Computed values

When a Sc–Ti defect pair (ScHf–TiHf) in monoclinic HfO2 (charge 0, spin 1/2, about C1 symmetry, nucleus: Hf with 7 O at 2.05 to 2.23 Å, 2.23 Å from the atom with the most spin) is calculated with r²SCAN on HSE06 geometries (remark: a lower, rearranged state exists), the net spin on the atom (in its Voronoi cell) is -0.012 electrons.
We ran DD-PBE0 on HSE06 geometries on an Os atom occupying an Al lattice site (OsAl) in α-Al2O3 (charge +1, spin 1, about C1 symmetry, nucleus: Os with 6 O at 1.94 to 2.02 Å, part of the defect and with the most spin) (remark: not fully relaxed) and found that its net spin on the atom (in its Voronoi cell) is 1.519 electrons.
When a Nb atom occupying a Si lattice site (NbSi) in 4H-SiC (space group P6_3mc) (4H polytype, charge 0, spin 1/2, on the quasi-cubic site of Si, about C1 symmetry, nucleus: Si with 4 C at 1.86 to 1.90 Å, 3.22 Å from the atom with the most spin) is calculated with r²SCAN on HSE06 geometries (remark: not fully relaxed), the net spin on the atom (in its Voronoi cell) is 0.014 electrons.
When an Al–Y defect pair (AlLa–YLa) in hexagonal La2O3 (space group P-3m1) (charge -1, spin 1/2, about Cs symmetry, nucleus: La with 7 O at 2.41 to 2.94 Å, 3.64 Å from the atom with the most spin, mean of 2 alike) is calculated with PBEsol on HSE06 geometries, the net spin on the atom (in its Voronoi cell) is 0.101 electrons.